monoclinic In3AsSe3 (Cm), start: r²SCAN by G₀W₀@r2SCAN -> least direct gap by G0W0 from r2SCAN 1.12 eV, excess of the least direct gap over the band gap by G0W0 from r2SCAN 0.00 eV